First-principles data

## Co4FeCr3 in I4/mmm, (001) plane strained biaxially by +3%
PBEsol results
remark: doubtful
volume: 11 Å³/atom